| Formula | System | Theory | Remark | Isotropic ³¹P hyperfine coupling a [MHz] | Axial ³¹P hyperfine coupling b (A∥ = a + 2b) [MHz] |
|---|---|---|---|---|---|
| GaP | Ru<sub>Ga</sub> center, charge -1, spin 1, about C3v symmetry, nucleus: P with 1 Ru at 2.30 Å and 3 Ga at 2.33 to 2.37 Å, 2.3 Å from the atom with the most spin, mean of 3 alike | PBEsol on HSE06 geometries | the ground state is unsure; the isotropic part lacks core polarization; in a test radical the isotropic part was over 25% off the all-electron value | 50.4 | 12.6 |